LaMgSiB₃ (space group I4/mmm)
functional: r2SCAN meta-GGA
ρ_ph(300 K) along the best-conducting direction (r2SCAN): 11.24 μΩ·cm
resistivity anisotropy ρ_max/ρ_min (r2SCAN): 2.03
phonon contribution to the resistivity at 77 K (Ziman formula, r2SCAN meta-GGA): 1.53 μΩ·cm
temperature coefficient of resistivity (TCR) due to electron-phonon scattering at room temperature: 0.461 % per K
Drude relaxation time at room temperature (r2SCAN): 27.0 fs
intraband plasma energy at the r2SCAN level: 3.66 eV

KBaIr₄Sb₄ (space group Cmmm)
functional: r2SCAN meta-GGA
ρ_ph(300 K) along the best-conducting direction (r2SCAN): 57.39 μΩ·cm

LiPdF₂ (space group R3̄m)
functional: r2SCAN meta-GGA
ρ_ph(300 K) along the best-conducting direction (r2SCAN): 6.14 μΩ·cm
resistivity anisotropy ρ_max/ρ_min (r2SCAN): 78.14
phonon contribution to the resistivity at 77 K (Ziman formula, r2SCAN meta-GGA): 1.38 μΩ·cm
r2SCAN phonon-limited TCR at room temperature: 0.389 % per K
Drude relaxation time at room temperature (r2SCAN): 38.8 fs
intraband plasma energy at the r2SCAN level: 3.71 eV

B2 CoAl (space group Pm3̄m)
functional: r2SCAN meta-GGA
ρ_ph(300 K) along the best-conducting direction (r2SCAN): 3.47 μΩ·cm
resistivity anisotropy ρ_max/ρ_min (r2SCAN): 1
phonon contribution to the resistivity at 77 K (Ziman formula, r2SCAN meta-GGA): 0.24 μΩ·cm
r2SCAN phonon-limited TCR at room temperature: 0.43 % per K
Drude relaxation time at room temperature (r2SCAN): 97.3 fs
intraband plasma energy at the r2SCAN level: 3.81 eV

Li2PtAl (space group F-43m)
functional: r2SCAN meta-GGA
ρ_ph(300 K) along the best-conducting direction (r2SCAN): 7.23 μΩ·cm

PdHg2 (space group P4/mmm)
functional: r2SCAN meta-GGA
ρ_ph(300 K) along the best-conducting direction (r2SCAN): 16.04 μΩ·cm
resistivity anisotropy ρ_max/ρ_min (r2SCAN): 1.28
Ziman resistivity ρ_e-ph at T = 77 K: 4.04 μΩ·cm
r2SCAN phonon-limited TCR at room temperature: 0.338 % per K
Drude relaxation time at room temperature (r2SCAN): 7.8 fs
intraband plasma energy at the r2SCAN level: 6.03 eV

Ba2IrH4 (space group I4/mmm)
functional: r2SCAN meta-GGA
ρ_ph(300 K) along the best-conducting direction (r2SCAN): 12.88 μΩ·cm
resistivity anisotropy ρ_max/ρ_min (r2SCAN): 9.93
phonon contribution to the resistivity at 77 K (Ziman formula, r2SCAN meta-GGA): 3.58 μΩ·cm
r2SCAN phonon-limited TCR at room temperature: 0.376 % per K
Drude relaxation time at room temperature (r2SCAN): 28.7 fs
intraband plasma energy at the r2SCAN level: 3.05 eV

TaBe2 (space group Fd-3m)
functional: r2SCAN meta-GGA
ρ_ph(300 K) along the best-conducting direction (r2SCAN): 28.79 μΩ·cm
resistivity anisotropy ρ_max/ρ_min (r2SCAN): 1
phonon contribution to the resistivity at 77 K (Ziman formula, r2SCAN meta-GGA): 3.57 μΩ·cm
temperature coefficient of resistivity (TCR) due to electron-phonon scattering at room temperature: 0.42 % per K
Drude relaxation time at room temperature (r2SCAN): 14.0 fs
intraband plasma energy at the r2SCAN level: 3.48 eV

ZrNiPt2 (space group P4/mmm)
functional: r2SCAN meta-GGA
ρ_ph(300 K) along the best-conducting direction (r2SCAN): 12.12 μΩ·cm
resistivity anisotropy ρ_max/ρ_min (r2SCAN): 1.11
phonon contribution to the resistivity at 77 K (Ziman formula, r2SCAN meta-GGA): 2.16 μΩ·cm
r2SCAN phonon-limited TCR at room temperature: 0.358 % per K
Drude relaxation time at room temperature (r2SCAN): 62.7 fs
intraband plasma energy at the r2SCAN level: 2.45 eV

Zr₅Si₃O (space group P6₃/mcm)
functional: r2SCAN meta-GGA
ρ_ph(300 K) along the best-conducting direction (r2SCAN): 30.71 μΩ·cm
resistivity anisotropy ρ_max/ρ_min (r2SCAN): 2.67
phonon contribution to the resistivity at 77 K (Ziman formula, r2SCAN meta-GGA): 5.97 μΩ·cm
r2SCAN phonon-limited TCR at room temperature: 0.389 % per K
Drude relaxation time at room temperature (r2SCAN): 11.2 fs
intraband plasma energy at the r2SCAN level: 2.89 eV

half-Heusler MgNiSb (space group F4̄3m)
functional: r2SCAN meta-GGA
ρ_ph(300 K) along the best-conducting direction (r2SCAN): 8.64 μΩ·cm
resistivity anisotropy ρ_max/ρ_min (r2SCAN): 1
phonon contribution to the resistivity at 77 K (Ziman formula, r2SCAN meta-GGA): 1.24 μΩ·cm
r2SCAN phonon-limited TCR at room temperature: 0.37 % per K
Drude relaxation time at room temperature (r2SCAN): 16.3 fs
intraband plasma energy at the r2SCAN level: 5.89 eV

CaTi₂N₃ (space group Immm)
functional: r2SCAN meta-GGA
ρ_ph(300 K) along the best-conducting direction (r2SCAN): 32.70 μΩ·cm

Li₂PdAl (space group F4̄3m)
functional: r2SCAN meta-GGA
ρ_ph(300 K) along the best-conducting direction (r2SCAN): 7.62 μΩ·cm

TaSiAs (space group P4/nmm)
functional: r2SCAN meta-GGA
ρ_ph(300 K) along the best-conducting direction (r2SCAN): 42.26 μΩ·cm
resistivity anisotropy ρ_max/ρ_min (r2SCAN): 1.02
phonon contribution to the resistivity at 77 K (Ziman formula, r2SCAN meta-GGA): 5.90 μΩ·cm
r2SCAN phonon-limited TCR at room temperature: 0.38 % per K
Drude relaxation time at room temperature (r2SCAN): 15.1 fs
intraband plasma energy at the r2SCAN level: 2.76 eV

ThTiGe₃ (space group P6₃/mmc)
functional: r2SCAN meta-GGA
ρ_ph(300 K) along the best-conducting direction (r2SCAN): 32.86 μΩ·cm
resistivity anisotropy ρ_max/ρ_min (r2SCAN): 1.46
phonon contribution to the resistivity at 77 K (Ziman formula, r2SCAN meta-GGA): 6.12 μΩ·cm
r2SCAN phonon-limited TCR at room temperature: 0.37 % per K
Drude relaxation time at room temperature (r2SCAN): 10.6 fs
intraband plasma energy at the r2SCAN level: 3.33 eV

Li₂BeSi (space group P6₃/mmc)
functional: r2SCAN meta-GGA
ρ_ph(300 K) along the best-conducting direction (r2SCAN): 19.65 μΩ·cm
resistivity anisotropy ρ_max/ρ_min (r2SCAN): 3.87
phonon contribution to the resistivity at 77 K (Ziman formula, r2SCAN meta-GGA): 1.42 μΩ·cm
temperature coefficient of resistivity (TCR) due to electron-phonon scattering at room temperature: 0.487 % per K
Drude relaxation time at room temperature (r2SCAN): 28.0 fs
intraband plasma energy at the r2SCAN level: 2.59 eV

Ta₂ReTc (space group Fm3̄m)
functional: r2SCAN meta-GGA
ρ_ph(300 K) along the best-conducting direction (r2SCAN): 4.30 μΩ·cm
resistivity anisotropy ρ_max/ρ_min (r2SCAN): 1
phonon contribution to the resistivity at 77 K (Ziman formula, r2SCAN meta-GGA): 0.55 μΩ·cm
r2SCAN phonon-limited TCR at room temperature: 0.373 % per K
Drude relaxation time at room temperature (r2SCAN): 45.1 fs
intraband plasma energy at the r2SCAN level: 5.02 eV

rocksalt ZrAs
functional: r2SCAN meta-GGA
ρ_ph(300 K) along the best-conducting direction (r2SCAN): 41.07 μΩ·cm

CaNiPN (space group P4/nmm)
functional: r2SCAN meta-GGA
ρ_ph(300 K) along the best-conducting direction (r2SCAN): 21.53 μΩ·cm
density × phonon-limited electrical resistivity at room temperature: 130.7 μΩ cm g/cm³

CsCl-type LuPd
functional: r2SCAN meta-GGA
ρ_ph(300 K) along the best-conducting direction (r2SCAN): 7.96 μΩ·cm
resistivity anisotropy ρ_max/ρ_min (r2SCAN): 1
phonon contribution to the resistivity at 77 K (Ziman formula, r2SCAN meta-GGA): 1.73 μΩ·cm
r2SCAN phonon-limited TCR at room temperature: 0.34 % per K
Drude scattering time τ at room temperature: 12.0 fs
intraband plasma energy at the r2SCAN level: 7.15 eV

ThCoSi₃ (space group I4mm)
functional: r2SCAN meta-GGA
ρ_ph(300 K) along the best-conducting direction (r2SCAN): 20.03 μΩ·cm
resistivity anisotropy ρ_max/ρ_min (r2SCAN): 2.54
phonon contribution to the resistivity at 77 K (Ziman formula, r2SCAN meta-GGA): 2.90 μΩ·cm
r2SCAN phonon-limited TCR at room temperature: 0.395 % per K
Drude relaxation time at room temperature (r2SCAN): 13.9 fs
intraband plasma energy at the r2SCAN level: 3.75 eV

PdBe₄Cd (space group F4̄3m)
functional: r2SCAN meta-GGA
ρ_ph(300 K) along the best-conducting direction (r2SCAN): 9.12 μΩ·cm
resistivity anisotropy ρ_max/ρ_min (r2SCAN): 1
phonon contribution to the resistivity at 77 K (Ziman formula, r2SCAN meta-GGA): 0.88 μΩ·cm
temperature coefficient of resistivity (TCR) due to electron-phonon scattering at room temperature: 0.454 % per K
Drude relaxation time at room temperature (r2SCAN): 22.7 fs
intraband plasma energy at the r2SCAN level: 4.86 eV

MoP (space group P-6m2)
functional: r2SCAN meta-GGA
ρ_ph(300 K) along the best-conducting direction (r2SCAN): 9.09 μΩ·cm

A15 Nb₃Ir
functional: r2SCAN meta-GGA
ρ_ph(300 K) along the best-conducting direction (r2SCAN): 30.12 μΩ·cm
resistivity anisotropy ρ_max/ρ_min (r2SCAN): 1
phonon contribution to the resistivity at 77 K (Ziman formula, r2SCAN meta-GGA): 4.30 μΩ·cm
r2SCAN phonon-limited TCR at room temperature: 0.37 % per K
Drude relaxation time at room temperature (r2SCAN): 9.4 fs
intraband plasma energy at the r2SCAN level: 4.15 eV